RPBE gives N diffusion in bulk hcp Ru (remark: the same calculation in r2SCAN missed its lab check) a migration barrier of the interstitial N of 0.88 eV.
DFT (PBEsol) gives bulk diffusion of N in fcc Rh (remark: the same calculation in r2SCAN missed its lab check) a migration barrier of the interstitial N of 1.40 eV.